Simulation summary

According to a calculation of effective masses (r²SCAN on HSE06+D3's structure, without spin-orbit coupling), PdIBr in P21, #4 has a larger of the electron and hole density-of-states effective masses (r2SCAN) of 1.64 m_e.